Calculated properties

Formula; Space group; Theory; Remark; Heat of formation [eV/atom]; measured
trigonal Ti9Cd3CN2; P-3m1; hybrid DFT (HSE06); doubtful: it includes the strain energy of another functional's geometry; -0.74; -
orthorhombic CuCd2GaS4; Pmn2_1; DFT-PBEsol; -; -0.60; -
trigonal ScHf3C2O2; P3m1; MACE-MPA-0 (machine-learned potential); -; -1.81; -
TaRh; Cmmm; DFT-PBEsol; -; -0.44; -
rhombohedral Sb8Te3; R-3m; rev-vdW-DF2; -; -0.05; -
tetragonal CaTeSe2; P4mm; hybrid DFT (HSE06); -; -0.85; -
orthorhombic Co2PtNi2Al5; Amm2; MS1; doubtful: it includes the strain energy of another functional's geometry; -0.76; -
tetragonal TiTaSi; I4/mmm; PET-OMAD-S (machine-learned potential); -; -0.58; -
NiSeS; P213; SCAN; doubtful: it includes the strain energy of another functional's geometry; -0.26; -
Cs2Cu2ZrTe4; P1; DFT (r2SCAN); -; -0.82; -
trigonal InSbSSe2; P3m1; r2SCAN+D3(BJ); -; -0.51; -
ZrTiN2H2; P4mm; DFT (r2SCAN); -; -0.96; -
orthorhombic LaLuO3; Imma; WC; doubtful: it includes the strain energy of another functional's geometry; -3.61; -
tetragonal PtLi8; I4/mmm; rSCAN; doubtful: it includes the strain energy of another functional's geometry; -0.18; -
hexagonal FeS; P6_3/mmc; RPA@PBEsol; doubtful: it includes the strain energy of another functional's geometry; -0.31; FeS (pyrrhotite-α): formation enthalpy -100 kJ/mol, or -0.5182 eV/atom (298 K)
monoclinic Fe10SnSi; C2/m; DFT (r2SCAN); -; -0.04; -